Simulation summary

Calculations on a Ga atom (bonded to 4 O; 3.72 Å from the defect) at interstitial H (charge -1; as a hydroxyl; nearest metals In at 2.7 Å, In at 2.8 Å, In at 2.8 Å, Ga at 2.8 Å and Ga at 2.9 Å) in low-density a-InGaZnO₄ (ρ = 4.75 g/cm³) with LAK on r²SCAN geometries (remark: such values missed their lab check; a learned potential made the glass; it may ionize in a larger cell; metals trap two of the electrons, and in HSE06 such forms are almost never as stable as charge +1; includes a lasting rearrangement of the glass) yield a quadrupole coupling C_Q of ⁷¹Ga of 15.8 MHz.